At the ωB97M-V//ωB97X-D3(BJ) level, gaseous Ni((CH3)3CNH)(acac) (acac: acetylacetonate) (remark: the singlet is spin-contaminated, so the true gap may be twice this) shows a S–T gap (E_singlet − E_triplet) of 30.8 kJ mol⁻¹.